DFT results

Task: estimate the r²SCAN ΔSCF result for a nearest-neighbor Liᵢ–In_Ga pair in wurtzite GaN (charge +1, atom: Li with 3 N at 1.89 to 1.95 Å and 6 Ga at 2.29 to 2.43 Å, part of the defect) (remark: such values missed their lab check, which had only other elements).
Answer: ΔEB(Li 1s) relative to Li_Ga (q = -2) 3.75 eV, initial-state Li 1s binding-energy shift with respect to the Li_Ga defect with charge -2 4.23 eV and final-state component of the Li 1s CLS (vs. Li_Ga with q = -2) -0.48 eV

Task: estimate the HSE06 ΔSCF on r²SCAN geometries result for a nearest-neighbor Liᵢ–C_O pair in monoclinic HfO₂ (charge -1, on the O site with 4 Hf at 2.14 to 2.25 Å, atom: Li with 4 O at 1.84 to 2.13 Å, 1 C at 2.13 Å and 3 Hf at 2.40 to 2.83 Å, part of the defect) (remark: such values missed their lab check, which had only other elements).
Answer: ΔEB(Li 1s) relative to Li_Hf (q = -3) -0.16 eV